Computed values

Sr2In2Bi2As [C2/m, monoclinic] by HSE => density of states within about 0.4 eV of the Fermi level 0.271 states/eV per atom
Ni3In [Pm-3m], Au substituting for Ni, 1 in 24 by HSE (remark: doubtful: the cells may be in different spin or electronic states, so their differences needn't come from the stated change) => density of states within about 0.4 eV of the Fermi level 0.297 states/eV per atom, spin polarisation near the Fermi level -15.30 %, net spin moment of the cell 11.96 μB, largest spin moment on one atom 0.809 μB
NbRu3Si2 [P4/mmm], W substituting for Nb, 1 in 4 by r2SCAN+D3(BJ) => density of states within about 0.4 eV of the Fermi level 0.476 states/eV per atom
A15 V3Si [Pm-3n], Ga substituting for Si, 1 in 8 by MS-PBEl => density of states within about 0.4 eV of the Fermi level 1.212 states/eV per atom
NiCo2Si2 [Pmma, orthorhombic] by r²SCAN => density of states within about 0.4 eV of the Fermi level 0.552 states/eV per atom
SrRh6GeAs3 [P-6m2, hexagonal], substitutional phosphorus impurity at the arsenic site, 1 in 9 by optB88-vdW => density of states within about 0.4 eV of the Fermi level 0.471 states/eV per atom
Sc3Au2AlZn3 [Cm, monoclinic] by optB86b-vdW => density of states within about 0.4 eV of the Fermi level 0.631 states/eV per atom
MoPt2Ag [P4/mmm, tetragonal], neutral silver vacancy, 32-atom cell by r²SCAN => density of states within about 0.4 eV of the Fermi level 0.612 states/eV per atom
Sr4BiP2 [I-42d, tetragonal], substitutional silicon impurity at the bismuth site, 1 in 4 by r²SCAN => density of states within about 0.4 eV of the Fermi level 0.728 states/eV per atom
In7N3P3As [Cm, monoclinic] by MS1 => density of states within about 0.4 eV of the Fermi level 0.036 states/eV per atom
Y5Ge6 [Cmmm, orthorhombic], substitutional gallium impurity at the germanium site (9-fold site), 8.33% Ga by DFT-LDA (remark: doubtful: the cells may differ in a second way, such as a distortion that only some of them made, so their differences needn't come from the stated change) => density of states within about 0.4 eV of the Fermi level 0.464 states/eV per atom
Sc3Rh [Pnma, orthorhombic] by r²SCAN => density of states within about 0.4 eV of the Fermi level 0.938 states/eV per atom
Co2SiGe3 [Pn-3m] by SOGGA11 => density of states within about 0.4 eV of the Fermi level 0.546 states/eV per atom, energy of mixing from CoSi2 and CoGe2 in the Fm-3m structure 28.43 meV/atom
MgRh5Zn4 [P4/mmm] by HISS (remark: doubtful: the average over energy may be far from the value at the Fermi level itself, and can even change the other way) => density of states within about 0.4 eV of the Fermi level 0.328 states/eV per atom
Sc2CrPt9 [P4/mmm, tetragonal] by r²SCAN => density of states within about 0.4 eV of the Fermi level 0.792 states/eV per atom, spin polarisation near the Fermi level 26.29 %, largest spin moment on one atom 3.313 μB
Y5PtS4 [I4/mmm, tetragonal], neutral yttrium vacancy (next to 1 Pt and 5 S), 30-atom cell by HSE => density of states within about 0.4 eV of the Fermi level 0.379 states/eV per atom
Ni6ZnSn [P-6m2, hexagonal], neutral zinc on the nickel site (site 2 of 2), 24-atom cell by GGA-PBEsol => density of states within about 0.4 eV of the Fermi level 1.089 states/eV per atom, largest spin moment on one atom 0.000 μB
AlB2-type ZrB2 [P6/mmm, hexagonal], substitutional zinc impurity at the zirconium site, 1 in 8 by HSE03 => density of states within about 0.4 eV of the Fermi level 0.115 states/eV per atom
LuZn12 [C2/m, monoclinic] by HSE => density of states within about 0.4 eV of the Fermi level 0.192 states/eV per atom
TiSe2 [C2/m, monoclinic], substitutional tantalum impurity at the titanium site, 1 in 12 by rVV10 => density of states within about 0.4 eV of the Fermi level 0.421 states/eV per atom
Zr8Ga4BC3 [R-3m, rhombohedral] by GGA-PBEsol => density of states within about 0.4 eV of the Fermi level 0.450 states/eV per atom, shear modulus (Hill average) 65.73 GPa, Young's modulus (Hill average) 168.1 GPa, elastic constant C11 269.7 GPa, elastic constant C12 67.01 GPa, elastic constant C13 71.68 GPa
Ta5AlSi2 [Fmmm], In substituting for Al, 1 in 4 by BLYP => density of states within about 0.4 eV of the Fermi level 0.314 states/eV per atom
TaCr2 [Fd-3m, cubic], substitutional niobium impurity at the chromium site, 1 in 16 by r²SCAN => density of states within about 0.4 eV of the Fermi level 0.868 states/eV per atom
La5Pd5Zn2 [C2/m, monoclinic], neutral palladium on the zinc site, 36-atom cell by GGA-PBEsol => density of states within about 0.4 eV of the Fermi level 0.652 states/eV per atom